Simulation summary

With GGA-PBE, we obtain for a (11-20)-oriented surface of PbSiGe2 (R3m) (4.2 Å slab) a mean distance to the nearest neighbour of 2.497 Å, a distance between the film's outermost nuclei of 3.114 Å and a shortest distance between two atoms of 2.394 Å.

Calculations on TiSi2-type titanium digermanide with GGA-PBE (remark: doubtful: it includes the strain energy of another functional's geometry) yield an energy of formation of -0.4 eV/atom.

With RPBE, we obtain for the (100) surface of Ga2AlAs3 (Imm2) (10.2 Å film) an ionization energy of 5.0 eV.

With GGA-PBE, we obtain for the (11-20) surface of Zr2IrAuSn2 (R3m) (4.5 Å film) a calculated smallest direct gap of 0.204 eV.